First-principles data

DFT (PBEsol) predicts that Hf3Ti2NbN6 in Amm2 (+3% uniaxial strain along [100]) has a maximum first-shell bond length around titanium of 2.270 angstrom and a mean transverse strain ε_trans of -0.446 %.
PBE+rVV10L gives ZrSe2 in #164 (remark: without LO-TO splitting) a maximum zone-center phonon frequency (no LO-TO splitting) of 243 cm-1.
optB88-vdW predicts that WMoSi4 in Cmme (-1% biaxial strain in the (010) plane) has a near-Fermi-level density of states (DOS, window half-width ≈ 0.4 eV) of 0.133 states/eV per atom, a strain energy of 4.157 meV atom⁻¹ and a ⟨σ∥⟩ (tension positive) of -4.828 GPa.
DFT (r2SCAN) gives Cd4Sb6ICl in #5 an E_f of -0.3 eV per atom.